DFT results

According to r²SCAN+rVV10, wurtzite ZnS with Mg on 41.7% of the cation sites (stress-free, one quasi-random Zn28Mg20S48 cell, single domain) has a clamped-ion e33 of -0.57 C m⁻², a relaxed-ion minus clamped-ion piezoelectric constant e33 of 0.98 C m⁻² and a clamped-ion component C33 of the elastic tensor of 160 GPa.

According to r²SCAN+rVV10, Hf₀.₅Zr₀.₅O₂:Sn (Pca2₁, Sn on 6.25% of cation sites) ((111) film at +2% biaxial strain, one quasi-random Hf15Zr15Sn2O64 cell, single domain, axis 1 the long one and 3 along the polarization as counted from fluorite) has a clamped-ion e33 of 0.59 C m⁻², a relaxed-ion minus clamped-ion piezoelectric constant e33 of -2.62 C m⁻² and a clamped-ion component C33 of the elastic tensor of 423 GPa.